At the HSE06 on r2SCAN geometries level, an O atom (neighbours Zn at 1.99 Å (which has 5 O), Zn at 2.00 Å (4 O), Zn at 2.01 Å (4 O), In at 2.15 Å (5 O); 2.54 Å from the defect) at interstitial H (charge -1; as H on metal; nearest metals Zn at 1.6 Å, Zn at 1.8 Å, Zn at 2.3 Å, Zn at 3.1 Å and In at 3.3 Å) in amorphous In-Zn oxide (In:Zn = 1:2) (remark: such values missed their lab check; a learned potential made the glass; usually not the lowest form at this charge; includes a lasting rearrangement of the glass) shows a quadrupole coupling C_Q of ¹⁷O of -2.18 MHz and a field-gradient asymmetry η of 0.76. At the detailed balance with unit sticking on optB88-vdW//rev-vdW-DF2 level, HCN adsorbed on Al/Ni-terminated NiAl(110) (remark: the same calculation in rev-vdW-DF2 missed its lab check on binding energies) shows a log10 of the desorption rate constant in s⁻¹ (200 °C) of 4.9, a log10 of the desorption rate constant in s⁻¹ (300 °C) of 7.0 and a log10 of the desorption rate constant in s⁻¹ (400 °C) of 8.4. According to ωB97X-D3(BJ), gaseous SnF4(py)⁻ (doublet, anion of: tetrafluoro(pyridine)tin) has a highest Hirshfeld spin population on one F atom of 0.12 and a Hirshfeld spin population on the pyridine ligand of 0.07. According to harmonic transition-state theory on r2SCAN+rVV10//rev-vdW-DF2, the SiH2I2* ⟶ SiH2I* + I* dissociation on the mixed Ru/Si-terminated (110) facet of RuSi (CsCl type) (remark: the same calculation in rev-vdW-DF2 missed its lab check on barriers; it probably has a faster way to split; only an estimate, as no saddle converged) has a log10 of the forward rate constant in s⁻¹ (200 °C) of 11.1, a log10 of the forward rate constant in s⁻¹ (300 °C) of 11.4, a log10 of the forward rate constant in s⁻¹ (400 °C) of 11.6, a log10 of the backward rate constant in s⁻¹ (300 °C, per site at unit coverages) of 6.1 and a log10 of the reaction probability per collision from the gas (300 °C) of 0.0. According to PBE0-D3(BJ), the gas-phase reaction SiF(OH)3 → SiF(OH)2 + OH (remark: not checked against measurements) has a bond dissociation enthalpy at 298 K of 550.4 kJ/mol and a reaction entropy at 298 K and 1 bar of 164 J/(mol K). At the r2SCAN ΔSCF on r2SCAN+rVV10 geometries level, a C atom (in C12H34N4Zr; bonded to 3 H and N; one of 4 alike) of reacted Zr(NEtMe)4 (turned into C12H34N4Zr (with H2 from the slab, on O)) on OH-terminated amorphous SiO2 (4.1 OH nm⁻²) (coverage 0.69 per nm²) (remark: its lab check passed, but had no case like this; one small patch, and a learned potential made the glass; the surface is metastable, as it has a lower form; other products may be lower) shows a core-level C 1s binding energy (from the vacuum level of the adsorbate-free surface, calibrated to one measured line) of 291.50 eV. According to r2SCAN+rVV10//PBE0-D3(BJ), the gas-phase reaction AlH2I → AlH + HI (remark: the same calculation in ωB97M-V missed its lab check) has a reaction enthalpy at 298 K of 284.7 kJ/mol. According to LAK on r2SCAN geometries, a Ga atom (neighbours O at 1.81, 1.84 and 1.94 Å; H at 1.54 Å; nearest metal In at 2.94 Å; 1.54 Å from the defect) at an O vacancy holding one H (charge -1; as H on metal; the missing O was bonded to 2 In and 1 Ga; nearest metals In at 1.8 Å, Ga at 2.1 Å, In at 2.4 Å, In at 3.5 Å and Ga at 3.5 Å) in a-InGaZnO4 (cooling rate 270 K/ps) (remark: such values missed their lab check; a learned potential made the glass; it may ionize in a larger cell; metals trap two of the electrons, and in HSE06 such forms are almost never as stable as charge +1) has a quadrupole coupling C_Q of ⁷¹Ga of 33.8 MHz and a field-gradient asymmetry η of 0.81. At the r2SCAN-D4//ωB97X-D3(BJ) level, gaseous Ge(OH)3 (name: trihydroxogermanium) (remark: not checked against measurements) shows a vertical ionization energy of 8.84 eV, an adiabatic ionization energy of 7.80 eV, a vertical electron affinity of 1.38 eV, an adiabatic electron affinity of 2.34 eV and an anion vertical detachment energy of 3.06 eV. At the r2SCAN+rVV10 level, Si(OEt)4 adsorbed on hydroxylated monoclinic HfO2(-111), with 2.3 terminal OH and 2.3 bridging OH per nm² (coverage 0.76 per nm², intact) shows a shortest bond from adsorbate O to surface Hf of 2.16 Å, a shortest bond from adsorbate Si to surface O of 1.83 Å, a shortest hydrogen bond (O-H···O, from the surface's H to the acceptor) of 1.49 Å, a largest change in Si-O bond length on adsorption of 0.202 Å and a largest change in C-O bond length on adsorption of -0.019 Å. According to LAK on r2SCAN geometries, an O atom (bonded to 1 In, 1 Ga and 2 Zn; 3.27 Å from the defect) at interstitial H (charge -1; as H on metal; nearest metals Ga at 1.7 Å, In at 1.9 Å, Zn at 2.7 Å, In at 3.1 Å and Zn at 3.2 Å) in amorphous In-Ga-Zn-O (In:Ga:Zn = 1:1:2) (remark: such values missed their lab check; a learned potential made the glass; usually not the lowest form at this charge) has a quadrupole coupling C_Q of ¹⁷O of -3.29 MHz. According to r2SCAN+rVV10, a Cl atom (bonded to B) of intact adsorbed BCl3 on (2×2) phase of fcc-site O on Ir(111) at 1/4 ML coverage (coverage 0.98 per nm²) (remark: partly dissociated, with a bond stretched by over 18%; a bond of the surface opens) has a bond length Cl-B of 1.77 Å and a height above the adsorbate-free surface's top heavy atom of 3.4 Å. According to r2SCAN-D4//ωB97X-D3(BJ), gas-phase MoOF fragmenting into MoO and atomic fluorine (remark: not checked against measurements) has a bond dissociation energy at 0 K of 6.00 eV. According to rev-vdW-DF2, PF3 adsorbate on PtSi(011) with Si termination, indexed with axes b < a < c has a shortest bond from adsorbate P to surface Pt of 2.29 Å and a F-P bond length within the adsorbate of 1.57 Å. According to r2SCAN+rVV10//rev-vdW-DF2, splitting of chemisorbed (CH3)3CN into adsorbed CH3C(CH2)(CH3)N and a hydrogen adatom on Al-terminated Al3Ta(110) (remark: the same calculation in rev-vdW-DF2 missed its lab check) has an activation barrier from the adsorbed reactant of 1.98 eV. At the ωB97M-V//ωB97X-D3(BJ) (ωB97X-V for some structures) level, the gas-phase silylation Ru(C2H5)Cp(CO)2 + SiH4 → Ru(C2H5)(SiH3)(CO)2 + CpH (remark: not checked against measurements) shows a reaction enthalpy at 298 K of 140.5 kJ/mol, a Gibbs energy of reaction at 100 °C and 1 bar of 123.3 kJ/mol, a Gibbs energy of reaction at 200 °C and 1 bar of 118.5 kJ/mol, a Gibbs energy of reaction at 300 °C and 1 bar of 113.8 kJ/mol and a Gibbs energy of reaction at 400 °C and 1 bar of 109.0 kJ/mol. At the r2SCAN on r2SCAN+rVV10 geometries level, a Cl atom (in Cl2HSi; bonded to Si) of reacted SiHCl3 (split into Cl2HSi (on W) and Cl (on W)) on bare W(110) slab (coverage 0.88 per nm²) (remark: other products may be lower) shows a Bader charge of Cl (ground state) of -0.75 e, a Bader charge of Cl (with the core hole, counting its charge) of -0.07 e and an adsorbate's gain of Bader electrons with the core hole (which overstates the charge transfer) of 0.71. At the transition-state theory with Eckart tunneling on PW6B95-D3(BJ)//ωB97X-D3(BJ) level, TaF5 + SiH3 → TaF4 + SiH3F (abstraction, gas phase) (remark: not checked against measurements; strong spin-orbit coupling is left out) shows a log10 of the rate constant in cm³ molecule⁻¹ s⁻¹ (100 °C, high-pressure limit) of -13.9, a log10 of the rate constant in cm³ molecule⁻¹ s⁻¹ (200 °C, high-pressure limit) of -13.8, a log10 of the rate constant in cm³ molecule⁻¹ s⁻¹ (300 °C, high-pressure limit) of -13.7 and a log10 of the rate constant in cm³ molecule⁻¹ s⁻¹ (400 °C, high-pressure limit) of -13.6. At the DFT (r2SCAN) level, a N3≡Ga• dangling bond near the SiO2/Al0.25Ga0.75N polar-face interfaces (0.6 Å into the Al0.25Ga0.75N from interface 1, the metal face, (0001), of Al0.25Ga0.75N against SiO2, total charge +1, reaction: Ga-H + H on an anion → bare Ga + H2) (remark: one path at one site in one model; not checked against measurements) shows a reverse barrier of 0.21 eV. At the transition-state theory on r2SCAN+rVV10 level, the reaction O-H* + MoOCl4 → O-MoOCl3* + HCl on amorphous TiO2 surface with an OH density of 4.1 nm⁻² (1.46 nm² cell, gas at 10 Pa) (remark: this method missed its lab check on sticking probabilities; a lower path may exist; one patch of a glass that a learned potential made; with estimated vibrations) shows a Arrhenius activation energy of the reaction from the adsorbed state (250 °C) of 0.42 eV, a log10 of the prefactor of the reaction from the adsorbed state in s⁻¹ (250 °C) of 12.6, a log10 of the rate constant of the reaction from the adsorbed state in s⁻¹ (250 °C) of 8.5, a log10 of the reverse rate constant in s⁻¹ (250 °C) of 6.8 and a log10 of the reaction probability per collision (250 °C) of 0.0. At the PBE0-D3(BJ) on r2SCAN+rVV10 geometries level, one Ar atom in a-SiCN:H with 21 at.% H (modeled as Si46N32C26H28) (at one cell's bottleneck, in a ring of 6 Si, 3 C and 3 N atoms, centred 0.64 Å from the nearest atom of the undisturbed glass, closest contact Ar to H 2.30 Å) (remark: not checked against measurements; the glass is a bond-switching model; bonds of the glass change) shows a barrier to permeation (highest point of the easiest path through the glass, relative to the free gas) of 4.10 eV and a barrier to diffusion (highest point of the easiest path through the glass, relative to the lowest site) of 4.35 eV. At the optB88-vdW//rev-vdW-DF2 level, CO adsorbed on O-precovered Ru(0001) with 13.8 O atoms per nm² (1.02 nm² cell) (remark: the same calculation in rev-vdW-DF2 missed its lab check on clean surfaces) shows an adsorption energy (negative if bound) of -0.73 eV and a change in adsorption energy from the clean surface (positive if weaker) of 1.25 eV. At the r2SCAN-D4//PBE0-D3(BJ) level, the gas-phase reaction ZrCp2H2 → ZrCp2H + H (remark: not checked against measurements) shows a bond dissociation enthalpy at 298 K of 281.4 kJ/mol. At the RPBE//rev-vdW-DF2 level, splitting of chemisorbed CH2NH into adsorbed CH2N and a hydrogen adatom on Si-terminated CoSi2(111) shows an activation barrier from the adsorbed reactant of 1.43 eV and an energy of the transition state relative to the gas-phase reactant of 0.55 eV.